DFT results

Formula  Symmetry  Case  Theory  Remark  Result
CoPd  P-6m2  Ni substituting for Pd (site 1 of 2), 25% Ni  PBEsol+DMFT  -  max. long-lived d moment (PM state) 1.495 μ_B; maximum instantaneous local moment of a d shell 1.850 μ_B
Yb2CN2O2  P-3m1  S substituting for N, 1 in 8  r2SCAN  doubtful  substitution energy 0.2 eV